Q: What does r²SCAN give for Ta2Pd3Pt4 (space group C2/m)?
A: The interband ε2 (3 eV) is 25 and the interband ε2 (5 eV) is 9.3.